First-principles data

Q: What does r²SCAN on HSE06 geometries give for Cl replacing O next to Si replacing Al in α-Al2O3 (charge +1, spin 1/2, about C1 symmetry, nucleus: Al with 5 O at 1.78 to 2.01 Å and 1 Cl at 2.12 Å, 4.1 Å from the atom with the most spin) (remark: this charge is never the stable one; the isotropic part lacks core polarization)?
A: The isotropic component of the aluminum-27 hyperfine interaction is 20.5 MHz and the b(²⁷Al) = (A_∥ − A_iso)/2 is 1.51 MHz.

Task: estimate the HSE result for Ge on Al's site next to Zn on Al's site in wurtzite AlN [P63mc] (charge -1, spin 1/2, about C1 symmetry, nucleus: Al with 4 N at 1.84 to 1.90 Å, 3.21 Å from the atom with the most spin) (remark: this charge is never the stable one; the isotropic part lacks core polarization).
Answer: isotropic component of the aluminum-27 hyperfine interaction 22.5 MHz and b(²⁷Al) = (A_∥ − A_iso)/2 2.14 MHz